DFT results

trigonal Pt2ScLaGe2 (space group P-3m1) by DFT-r2SCAN -> modulus of rigidity (G) 56 GPa, modulus of elasticity 146 GPa
hexagonal HfNi2Sb (space group P63/mmc) by DFT-r2SCAN -> modulus of rigidity (G) 69 GPa, modulus of elasticity 182 GPa
Cu2MgIn2S5 (space group I-42d) by r²SCAN+rVV10 -> modulus of rigidity (G) 25 GPa, modulus of elasticity 67 GPa
CaGeF6 (space group Fm-3m) by DFT-r2SCAN -> modulus of rigidity (G) 27 GPa, modulus of elasticity 72 GPa
barite-type barium chromate by DFT-r2SCAN -> modulus of rigidity (G) 13 GPa, modulus of elasticity 37 GPa
orthorhombic IrPTe (space group Pbca) by DFT-r2SCAN -> modulus of rigidity (G) 101 GPa, modulus of elasticity 250 GPa
Y8Si11 (space group P-6m2) by DFT-r2SCAN -> modulus of rigidity (G) 16 GPa, modulus of elasticity 45 GPa
hexagonal Be2ZnBaO4 (space group P-62c) by DFT-PBEsol -> modulus of rigidity (G) 68 GPa, modulus of elasticity 173 GPa
tetragonal SnPbCa2Te4 (space group P4/mmm) by r²SCAN+rVV10 -> modulus of rigidity (G) 26 GPa, modulus of elasticity 65 GPa
Zn3BeSe4 (space group I-42m) by r²SCAN+rVV10 -> modulus of rigidity (G) 35 GPa, modulus of elasticity 90 GPa
Mg8In (space group I4/mmm) by DFT-r2SCAN -> modulus of rigidity (G) 24 GPa, modulus of elasticity 60 GPa
orthorhombic Hg3TeSe2 (space group Imm2) by DFT-r2SCAN -> modulus of rigidity (G) 14 GPa, modulus of elasticity 37 GPa
cubic Bi4TiBa4 (space group P-43n) by r²SCAN+rVV10 -> modulus of rigidity (G) 15 GPa, modulus of elasticity 39 GPa
NaCl-type indium(III) phosphide by DFT-r2SCAN -> modulus of rigidity (G) 42 GPa, modulus of elasticity 109 GPa [experimental value: InP (zincblende, F-43m): shear modulus = 36.5 GPa (isotropic polycrystal average), Young's modulus = 92 GPa (single crystal, 300 K, any direction within (111) plane, derived from measured elastic constants, ultrasound velocity)]
rhombohedral HfSc2N2 (space group R-3m) by DFT-r2SCAN -> modulus of rigidity (G) 69 GPa, modulus of elasticity 178 GPa
tetragonal AlMo (space group P4/nmm) by DFT-r2SCAN -> modulus of rigidity (G) 111 GPa, modulus of elasticity 276 GPa
Mn13Ge2 (space group C2/m) by DFT-r2SCAN -> modulus of rigidity (G) 47 GPa, modulus of elasticity 119 GPa
cubic VHfF6 (space group Fm-3m) by DFT-r2SCAN -> modulus of rigidity (G) 36 GPa, modulus of elasticity 94 GPa
Fe4CoB2P (space group I4/mcm) by DFT-r2SCAN -> modulus of rigidity (G) 99 GPa, modulus of elasticity 254 GPa
orthorhombic ZrMg15Si16O48 (space group Cmm2) by DFT-r2SCAN -> modulus of rigidity (G) 117 GPa, modulus of elasticity 297 GPa
tetragonal W3Ta5 (space group P4/mmm) by r²SCAN+rVV10 -> modulus of rigidity (G) 68 GPa, modulus of elasticity 187 GPa
orthorhombic CoTmGe (space group Pnma) by DFT-PBEsol -> modulus of rigidity (G) 66 GPa, modulus of elasticity 168 GPa
MgCdGe2As4 (space group I-4) by DFT-r2SCAN -> modulus of rigidity (G) 30 GPa, modulus of elasticity 78 GPa
monoclinic AgSbTe (space group C2/m) by r²SCAN+rVV10 -> modulus of rigidity (G) 17 GPa, modulus of elasticity 43 GPa